Calculated properties

crystal & system & functional & IAO-derived charge on the manganese atom [e] & IAO charge q(O$_{oxo}$), mean per ligand [e] \\
\hline
aqueous [MnO4]⁻ & tetrahedral, singlet & ωB97M-V/SMD//B3LYP-D4 with no outer waters & 1.51 & -0.63 \\